DFT results

| crystal | space group | case | method | remark | result |
|---|---|---|---|---|---|
| (110) tetragonal WRu₃Si₂ surface | P4/mmm | slab: large | RPBE | - | RPBE-calculated adsorption energy E_ads for CO -1.496 eV |
| hexagonal SrPd₆As₄ | P6̄m2 | - | RPBE | −1.36 eV and −0.89 eV on other faces | RPBE-calculated adsorption energy E_ads for CO -1.08 eV |
| (010) orthorhombic ZrNb₂C₂ surface | Immm | - | RPBE | - | RPBE-calculated adsorption energy E_ads for CO -3.27 eV |
| (010) orthorhombic AgGa surface | Pnma | - | RPBE | relaxed again to a b axis 14% longer than its try's | RPBE-calculated adsorption energy E_ads for CO -0.01 eV; RPBE-calculated adsorption energy E_ads for COOH 0.30 eV; E_ads(CO) − E_ads(COOH) (RPBE) -0.32 eV |
| (0001) hexagonal Ru₃Ir surface | P6₃/mmc | - | RPBE | - | RPBE-calculated adsorption energy E_ads for CO -1.798 eV |
| (114) orthorhombic Pd₄ZnSi surface | Pnma | - | RPBE | - | RPBE-calculated adsorption energy E_ads for CO -1.09 eV; RPBE-calculated adsorption energy E_ads for COOH -0.26 eV; E_ads(CO) − E_ads(COOH) (RPBE) -0.83 eV |
| (010) orthorhombic WIr₂ surface | Pnma | - | RPBE | - | RPBE-calculated adsorption energy E_ads for CO -1.839 eV |
| (0001) rhombohedral Ca₂Pd₃Au surface | R3̄m | slab: large | RPBE | - | RPBE-calculated adsorption energy E_ads for CO -1.62 eV |
| (100) cubic Ti₃NbN₄ surface | Pm3̄m | - | RPBE | - | RPBE-calculated adsorption energy E_ads for CO -0.846 eV |
| Er2Mo2C3 | C2/m | (20-1) surface | RPBE | - | RPBE-calculated adsorption energy E_ads for CO -2.11 eV |
| (0001) rhombohedral TlBi₂Se₄ surface | R3̄m | - | RPBE | - | RPBE-calculated adsorption energy E_ads for CO -0.01 eV |
| (001) monoclinic Bi₄SbS₇ surface | Cm | - | RPBE | relaxed again to a c axis 14% longer than its try's | RPBE-calculated adsorption energy E_ads for CO -0.05 eV |
| (001) tetragonal La₂Ni₄CuGe₃ surface | P4mm | - | RPBE | - | RPBE-calculated adsorption energy E_ads for CO -1.09 eV |
| (0001) hexagonal CoRu₃ surface | P6̄m2 | - | RPBE | - | RPBE-calculated adsorption energy E_ads for CO -1.631 eV |
| TcRu3 | P63/mmc | (0001) surface | RPBE | - | RPBE-calculated adsorption energy E_ads for CO -1.707 eV |
| MgZr2N3 | Pnma | (010) surface | RPBE | - | RPBE-calculated adsorption energy E_ads for CO -0.43 eV |